r²SCAN-D4//ωB97X-D3(BJ) gives the gas-phase DEA channel ZrCl(NH2)2 + e⁻ → ZrCl(NH2)⁻ + NH2 (remark: not checked against measurements) a reaction threshold energy from thermochemistry at 0 K of 3.70 eV.
HSE06 on r²SCAN geometries gives the O PKA in SiO2 (α-quartz structure, bonded to 2 Si, 180-atom cell at 0 K, kicked along [-0.37 -0.63 1 -0.83], 23° from pointing at a bonded neighbour, on a line that passes 0.6 Å from the Si atom 1.5 Å ahead, one trajectory after a recoil of 35.7 eV) (remark: not checked against measurements) a maximum potential energy along the trajectory relative to the perfect crystal of 26.37 eV.